DFT results

MgSiO3 post-perovskite (space group Cmcm), Se substituting for Mg, 8.33% Se by HISS -> calculated widest gap near the Fermi level 3.860 eV, calculated gap between filled and empty levels 3.542 eV [expt.: undoped MgSiO3 (enstatite, Pbca): band gap = 8.8 eV (300 K, normal-incidence specular reflectance)]